Au$_2$SnSb (Imma, no. 74)
functional: MS-PBEl
remark: doubtful: the k-mesh, or the interpolation on it, may be too coarse
density of states within about 0.4 eV of the Fermi energy: 0.426 states/eV per atom